| formula | space group | system | theory | result |
|---|---|---|---|---|
| NbO2 (niobium dioxide) | - | 2D form, +1% biaxial strain in its plane | DFT-PBE | E_vac − EF 7.00 eV |
| LaFeSe3 | Pm-3m, No. 221 | - | DFT-PBE | net magnetization 0.60 μB per atom |
| CoNi2Cu | P-6m2, No. 187 | - | DFT-PBE | mean density of states in a window of roughly ±0.2 eV centred on EF 1.214 states/eV per atom; Fermi-surface average of vF 2.771 10⁵ m/s; spin polarisation in the vicinity of the Fermi level -71.09 %; maximum local spin moment 1.740 Bohr magnetons |
| ZnBi2O6 | P42/mnm | - | DFT-PBE | atomic volume 13.5 Å^3/atom |